Q: What does r2SCAN give for Ga2Ir2Y [I4/mmm, No. 139]?
A: The atomic volume is 17.7 Å³/atom.

Q: What does r2SCAN give for TlCsSiCl5Br [Imm2, No. 44]?
A: The atomic volume is 28.7 Å³/atom.